Within HISS, ordered KLiS0.5Se0.5 (space group No. 99) is found to have a calculated widest band gap in the vicinity of the Fermi level of 4.267 eV and a calculated ε(lowest unoccupied) − ε(highest occupied) of 4.267 eV. Within DFT-r2SCAN, Al2Ga4BP7 (space group No. 160) is found to have a calculated widest band gap in the vicinity of the Fermi level of 0.956 eV and a calculated ε(lowest unoccupied) − ε(highest occupied) of 0.956 eV.